DFT results

Q: What does DFT-PBEsol give for Al₄CuRu [R3̄m]?
A: The ρλ perpendicular to the c-axis is 9.672 10⁻¹⁶ Ω m², the out-of-plane (c-axis) ρλ product is 21.79 10⁻¹⁶ Ω m², the polycrystalline Poisson's ratio ν (Hill average) is 0.314, the polycrystalline longitudinal elastic wave velocity vl is 6.116 km s⁻¹, the isotropic aggregate VS is 3.185 km s⁻¹ and the elastic Debye temperature θD is 419.4 K.

Q: What does DFT-r2SCAN give for ZnAuTi₂ [I4/mmm]?
A: The ρλ perpendicular to the c-axis is 5.828 10⁻¹⁶ Ω m² and the out-of-plane (c-axis) ρλ product is 12.45 10⁻¹⁶ Ω m².

Task: estimate the DFT-PBEsol result for GaCoSr [P4/nmm].
Answer: ρλ perpendicular to the c-axis 55.94 10⁻¹⁶ Ω m², out-of-plane (c-axis) ρλ product 32.36 10⁻¹⁶ Ω m², polycrystalline Poisson's ratio ν (Hill average) 0.203, polycrystalline longitudinal elastic wave velocity vl 3.556 km s⁻¹, isotropic aggregate VS 2.171 km s⁻¹ and elastic Debye temperature θD 254.6 K

Task: estimate the DFT-PBEsol result for Ga₃IrCa [I4mm].
Answer: ρλ perpendicular to the c-axis 10.52 10⁻¹⁶ Ω m², out-of-plane (c-axis) ρλ product 13.43 10⁻¹⁶ Ω m², polycrystalline Poisson's ratio ν (Hill average) 0.361, polycrystalline longitudinal elastic wave velocity vl 3.822 km s⁻¹, isotropic aggregate VS 1.782 km s⁻¹ and elastic Debye temperature θD 224.0 K

Q: What does DFT-PBEsol give for TiNiGe [P4/nmm]?
A: The ρλ perpendicular to the c-axis is 31.34 10⁻¹⁶ Ω m², the out-of-plane (c-axis) ρλ product is 23.75 10⁻¹⁶ Ω m², the polycrystalline Poisson's ratio ν (Hill average) is 0.286, the polycrystalline longitudinal elastic wave velocity vl is 6.165 km s⁻¹, the isotropic aggregate VS is 3.377 km s⁻¹ and the elastic Debye temperature θD is 468.5 K.

Task: estimate the DFT-PBEsol result for Hf₂OSe [R3m].
Answer: ρλ perpendicular to the c-axis 12.38 10⁻¹⁶ Ω m², polycrystalline Poisson's ratio ν (Hill average) 0.328, polycrystalline longitudinal elastic wave velocity vl 4.465 km s⁻¹, isotropic aggregate VS 2.259 km s⁻¹ and elastic Debye temperature θD 305.6 K

Q: What does DFT-r2SCAN give for NiZrTi [I4mm]?
A: The ρλ perpendicular to the c-axis is 9.863 10⁻¹⁶ Ω m² and the out-of-plane (c-axis) ρλ product is 13.32 10⁻¹⁶ Ω m².

Q: What does DFT-PBEsol give for TiNiIn [P63/mmc]?
A: The ρλ perpendicular to the c-axis is 23.16 10⁻¹⁶ Ω m², the out-of-plane (c-axis) ρλ product is 4.570 10⁻¹⁶ Ω m², the polycrystalline Poisson's ratio ν (Hill average) is 0.357, the polycrystalline longitudinal elastic wave velocity vl is 4.933 km s⁻¹, the isotropic aggregate VS is 2.327 km s⁻¹ and the elastic Debye temperature θD is 314.2 K.

Q: What does DFT-r2SCAN give for NiTiZr₂ [P4/mmm]?
A: The ρλ perpendicular to the c-axis is 10.69 10⁻¹⁶ Ω m² and the out-of-plane (c-axis) ρλ product is 12.20 10⁻¹⁶ Ω m².

Q: What does DFT-r2SCAN give for Zr₂SbS [R3m] (lattice fixed to that of Ti₂SbS)?
A: The ρλ perpendicular to the c-axis is 11.48 10⁻¹⁶ Ω m² and the out-of-plane (c-axis) ρλ product is 11.60 10⁻¹⁶ Ω m².

Task: estimate the DFT-PBEsol result for ScHfZr2N [P4/mmm].
Answer: ρλ perpendicular to the c-axis 11.54 10⁻¹⁶ Ω m², out-of-plane (c-axis) ρλ product 15.22 10⁻¹⁶ Ω m², polycrystalline Poisson's ratio ν (Hill average) 0.267, polycrystalline longitudinal elastic wave velocity vl 5.553 km s⁻¹, isotropic aggregate VS 3.130 km s⁻¹ and elastic Debye temperature θD 393.8 K

Task: estimate the DFT-r2SCAN result for Ba2PdCu [R3m].
Answer: ρλ perpendicular to the c-axis 16.79 10⁻¹⁶ Ω m² and out-of-plane (c-axis) ρλ product 22.30 10⁻¹⁶ Ω m²

Q: What does DFT-r2SCAN give for Au [Fm3̄m] (-1.5% [001] uniaxial strain)?
A: The ρλ perpendicular to the c-axis is 8.475 10⁻¹⁶ Ω m² and the out-of-plane (c-axis) ρλ product is 8.585 10⁻¹⁶ Ω m².

Q: What does WC give for CuAg [R3̄m] (lattice fixed to that of PtCu)?
A: The ρλ perpendicular to the c-axis is 7.378 10⁻¹⁶ Ω m² and the out-of-plane (c-axis) ρλ product is 7.632 10⁻¹⁶ Ω m².

Task: estimate the DFT-r2SCAN result for NiRh₂Ta [P4/mmm].
Answer: ρλ perpendicular to the c-axis 9.455 10⁻¹⁶ Ω m² and out-of-plane (c-axis) ρλ product 11.67 10⁻¹⁶ Ω m²

Task: estimate the DFT-PBEsol result for MoTaCN [R3m] (lattice fixed to that of TaNbCN).
Answer: ρλ perpendicular to the c-axis 7.216 10⁻¹⁶ Ω m² and out-of-plane (c-axis) ρλ product 33.56 10⁻¹⁶ Ω m²

Q: What does r2SCAN+rVV10 give for NiMo [P4/mmm]?
A: The ρλ perpendicular to the c-axis is 4.947 10⁻¹⁶ Ω m² and the out-of-plane (c-axis) ρλ product is 7.869 10⁻¹⁶ Ω m².

Task: estimate the DFT-PBEsol result for Al₂Ga₂YLa [P3̄m1].
Answer: ρλ perpendicular to the c-axis 14.76 10⁻¹⁶ Ω m², out-of-plane (c-axis) ρλ product 26.38 10⁻¹⁶ Ω m², polycrystalline Poisson's ratio ν (Hill average) 0.212, polycrystalline longitudinal elastic wave velocity vl 5.120 km s⁻¹, isotropic aggregate VS 3.095 km s⁻¹ and elastic Debye temperature θD 362.4 K

Q: What does optPBE-vdW give for YZnP [P-6m2]?
A: The ρλ perpendicular to the c-axis is 76.18 10⁻¹⁶ Ω m² and the out-of-plane (c-axis) ρλ product is 50.22 10⁻¹⁶ Ω m².

Q: What does DFT-r2SCAN give for Sc₂SbSe [P4/mmm]?
A: The ρλ perpendicular to the c-axis is 17.18 10⁻¹⁶ Ω m² and the out-of-plane (c-axis) ρλ product is 16.55 10⁻¹⁶ Ω m².

Q: What does DFT-r2SCAN give for ScCdSe₂ [P4/mmm]?
A: The ρλ perpendicular to the c-axis is 14.01 10⁻¹⁶ Ω m² and the out-of-plane (c-axis) ρλ product is 19.52 10⁻¹⁶ Ω m².

Task: estimate the DFT-r2SCAN result for NbRuGe [P-6m2].
Answer: ρλ perpendicular to the c-axis 15.20 10⁻¹⁶ Ω m² and out-of-plane (c-axis) ρλ product 6.305 10⁻¹⁶ Ω m²

Task: estimate the DFT-r2SCAN result for TiPtCu2 [I4/mmm].
Answer: ρλ perpendicular to the c-axis 7.841 10⁻¹⁶ Ω m² and out-of-plane (c-axis) ρλ product 26.87 10⁻¹⁶ Ω m²

Q: What does DFT-r2SCAN give for IrZr₂ [I4/mmm]?
A: The ρλ perpendicular to the c-axis is 14.74 10⁻¹⁶ Ω m² and the out-of-plane (c-axis) ρλ product is 11.21 10⁻¹⁶ Ω m².